First-principles data

| Crystal | System | Method | Remark | Change in energy [meV/Å²] | Change in the conduction band offset (MoSe2's edge minus the polar layer's) [eV] | Change in the mean electrostatic potential at MoSe2's atoms relative to the polar layer's [V] |
|---|---|---|---|---|---|---|
| MoSe$_2$(1L)/In$_2$S$_3$(1L) stack (polar In$_2$S$_3$, α-In$_2$Se$_3$ prototype) | 2×2 on √3×√3 cells, rotated by 30°, the polar layer strained to fit, as the polar layer's dipole switches from away from MoSe2 to toward it | r²SCAN+rVV10 | not checked against measurements; rough, as the gap is nearly or fully closed | 0.73 | -1.484 | 1.509 |